First-principles data

crystal	space group	theory	elastic tensor component C11 [GPa]	elastic tensor component C12 [GPa]	elastic tensor component C13 [GPa]	elastic tensor component C33 [GPa]	elastic tensor component C44 [GPa]	maximum phonon frequency at Γ (simulation cell) [cm^-1]
RbMgAsBr6	P312	PET-OMat-S (machine-learned potential)	28.57	11.86	9.88	4.48	4.67	252.8